DFT results

[HSE06] La3Pt2Ge4 (C2/m), (010) surface, 6.5 Å film: theoretical band gap = 0.00 eV
[HISS] rutile MgF₂(110), 16.4 Å film: theoretical band gap = 9.45 eV [experimental value: bulk MgF2 (P42/mnm): band gap 12.0 eV]
[HISS] Ba₅Zn₄Ga (P4/mmm): theoretical band gap = 0.00 eV
[MS-PBEl] SrPdSb, (11-20) film, about 9 Å thick (on the ordered crystal's own axes): theoretical band gap = 0.00 eV
[GGA-PBEsol] YScSb₂, slab model of the (001) surface, about 8 Å thick ({110} on the underlying cubic axes): theoretical band gap = 0.00 eV
[HISS] NaSr2Pb2B3N6 (Fmmm): theoretical band gap = 1.62 eV
[HISS] MnFe2PtNi2 (P4mm) (remark: not the ground state): theoretical band gap = 0.00 eV
[HSE06] ScZr8 (P6/mmm), (10-10) surface, 7.4 Å film: theoretical band gap = 0.00 eV
[vdW-DF] La₂TiN₂S₂ (I4/mmm): theoretical band gap = 0.43 eV
[HISS] Ti₄CdAg (Pmmn): theoretical band gap = 0.00 eV
[HSE06] HfV₃In₂C₂(112̄0) (P3m1), 7.6 Å film: theoretical band gap = 0.00 eV
[LDA] Ge₃S₂Se₄, two-dimensional (2D) nanosheet (remark: doubtful: the result may owe much to the strain of another method's geometry): theoretical band gap = 0.00 eV
[HSE12s] Sc₃Te₂S₂ (C2/m): theoretical band gap = 0.00 eV
[HSE06] LiYbPb(112̄0) (P6̄m2), 4.8 Å film: theoretical band gap = 0.00 eV
[HSEsol] Hf₂PtNiGe₂ (Cm): theoretical band gap = 1.04 eV
[HSE06] TiNiSi₂, slab model of the (100) surface, about 11 Å thick (on the ordered crystal's own axes): theoretical band gap = 0.00 eV
[PBEsol+U+SOC] K₂MnCl₄Br₂(101) (I4/mmm), 5.7 Å film: theoretical band gap = 0.54 eV
[r2SCAN+SOC] In₄P₂AsSb (P3m1): theoretical band gap = 0.00 eV
[HSEsol] tetragonal Cu₂CdGeSe₄: theoretical band gap = 0.77 eV [experimental value: band gap 1.2 eV (α, stannite type)]
[HSE06] Ca₃NiAl₃Si₂(101̄0) (P6̄2m), 11.8 Å film: theoretical band gap = 0.00 eV
[evGW0@r2SCAN] Be₂ZnHgS₄ (Pm): theoretical band gap = 3.08 eV
[r²SCAN] Pd₃CuGa₂(110) (P4/mmm), 4.4 Å film: theoretical band gap = 0.00 eV
[LDA] La2YNi2B2N3 (I4/mmm), (100) surface, 5.5 Å film: theoretical band gap = 0.00 eV
[r²SCAN] LaYO₂Te(100) (I4mm), 8.0 Å film: theoretical band gap = 1.72 eV